Nb3SBr7 (space group P3m1), Nb vacancy; r2SCAN+rVV10 with HSE06 band edges (remark: further charges may be stable); number of unpaired electrons (q = -1) 0.00; number of unpaired electrons (q = -2) 1
aluminum nitride, point defect Vac$_\text{N}$; r2SCAN with HSE06 band edges; number of unpaired electrons (q = +3) 0.00; number of unpaired electrons (q = +2) 1; number of unpaired electrons (q = +1) 0.00; number of unpaired electrons (q = 0) 1; number of unpaired electrons (q = -1) 0.00; number of unpaired electrons (q = -2) 1
orthorhombic zinc germanium nitride, point defect Zn$_\text{Ge}$; r2SCAN with HSE06 band edges; number of unpaired electrons (q = -1) 1; number of unpaired electrons (q = -2) 0.00
La2TiO5 (space group Pnma), N on O's site, site 4c at 0.26 0.25 0.38; r2SCAN with HSE06 band edges; number of unpaired electrons (q = +3) 0.00; number of unpaired electrons (q = +2) 1; number of unpaired electrons (q = +1) 0.00; number of unpaired electrons (q = 0) 1; number of unpaired electrons (q = -1) 0.00